When monoclinic LaIrO4 (P21/c, no. 14) is calculated with DFT (r2SCAN), the E_form is -2.01 eV per atom. When DyTiO3Cl (C2/m) is calculated with hybrid DFT (HSE06), the mean atomic volume is 14.9 A^3/atom. When a Ni interstitial defect (Ni_i) in cubic ordered Mg0.75Cd0.25Te (P-43m, no. 215) is calculated with the study of a defect (r²SCAN+rVV10, against HSE06's band edges), the formation energy of the defect with the Fermi level at mid-gap, under growth conditions that favour it is 1.78 eV and the interstitial formation energy at mid-gap (elemental reference) is 1.78 eV. When a Si interstitial defect (Si_i) in triclinic ordered Sb2Se2.25S0.75 (P-1, no. 2) is calculated with r²SCAN+rVV10, against HSE06's band edges, the E_C − E_D is 0.02 eV and the min(E_T − E_V, E_C − E_T) for the deepest defect level is 0.43 eV. When tetragonal Ba3Tl2 (I4/mmm, no. 139) is calculated with rev-vdW-DF2, the mean atomic volume is 42.2 A^3/atom. When tetragonal Ag2BeSnTe4 (I-42m, no. 121) is calculated with hybrid DFT (HSE06), the calculated band-gap energy is 0.29 eV. When the (100) surface of NaYI4 (P2/m) is calculated with DFT (r2SCAN), the ionization potential (IP) is 6.73 eV. We ran r²SCAN+D4 on monoclinic LiNO2·H2O (P21/c, no. 14) and found that its mass per unit volume is 1.69 g cm⁻³ and its signed distance to the hull of all other phases (positive above) is 75 meV atom⁻¹. Measurements on LiNO2(H2O) (phase not stated) find a density of 1.615 g/cm³ (273 K). When hexagonal Zr5Sb3S (P63/mcm, no. 193) is calculated with DFT (r2SCAN), the mean atomic volume is 21.0 A^3/atom. When a dilute solid solution of lead in cubic Hf4BN3 (Pm-3m, no. 221) is calculated with DFT (r2SCAN), the dissolution energy of lead is 5.62 eV, the solution enthalpy ΔH_sol of Pb at the solid solubility limit is 5.74 eV and the volume change per Pb solute atom is 11.9 Å^3. When Ba3Y4O9 (R-3) is calculated with r²SCAN+rVV10, the mass per unit volume is 5.60 g cm⁻³, the signed distance to the hull of all other phases (positive above) is 25 meV atom⁻¹ and the cohesive energy E_c is 6.63 eV per atom. When tetragonal HgGaAlS4 (I-4, no. 82) is calculated with DFT (r2SCAN), the E_form is -0.83 eV per atom.